Computed values

When layer-doped t-HfO₂ (P42/nmc, Al cation fraction 6.25%, adjacent cation planes parallel to the polar phase's ac plane filled in succession, charge compensated by vacancies on 1.56% of the O sublattice) (σ = 0, Hf₃₀Al₂O₆₃ supercell) is calculated with r²SCAN (remark: the same calculation in r2SCAN+rVV10 missed its lab check; the tetragonal cell is distorted, and is tetragonal only on average; the cell is held, and may deform if free; linear only in small fields), the mean static permittivity (at fixed strain) is 37.6, the lowest principal static permittivity (at fixed strain) is 20.7, the middle principal static permittivity (at fixed strain) is 40.1 and the highest principal static permittivity (at fixed strain) is 51.9.
When anatase TiO2 with 2 La for Ti and 2 Cl for O in 8 formula units (lowest arrangement found, stress-free, space group P-1, the ideal anatase cell's axes a ≤ b, single domain at 0 K and fixed strain) is calculated with PBEsol (remark: the same calculation in r2SCAN+rVV10 missed its lab check; the anatase cell is probably only metastable; the anatase cell is partly reconstructed), the mean static permittivity is 17.8, the static permittivity along a is 21.6, the static permittivity along b is 15.1 and the static permittivity along c is 16.6.